Crystal & Space group & Method & Result \\
\hline
Pt₂FeLi & P4/mmm, no. 123 & r2SCAN & energy of formation -0.44 eV per atom \\
TaIn₂NaCs₄S₈ & P4₂/nmc, no. 137 & r²SCAN+rVV10 & volume 29.8 Å³ per atom \\